Crystal & Case & Theory & Quadrupole coupling eQVzz/h of ⁶⁹Ga [MHz] & Field-gradient asymmetry η & Net spin on the atom (in its Voronoi cell) [electrons] & Net s spin on the atom (in its PAW sphere) [electrons] & Net p spin on the atom (in its PAW sphere) [electrons] & Net d spin on the atom (in its PAW sphere) [electrons] \\
\hline
α-GaN & Sc on the Ga site complexed with Ca on the Ga site (ScGa–CaGa), charge 0, spin 1/2, about C1 symmetry, nucleus: Ga with 4 N at 1.92 to 1.96 Å, 1.96 Å from the atom with the most spin, the higher in isotropic coupling's size of 2 such & HSE & 21.7 & 0.26 & -0.008 & -0.005 & -0.012 & 0.008 \\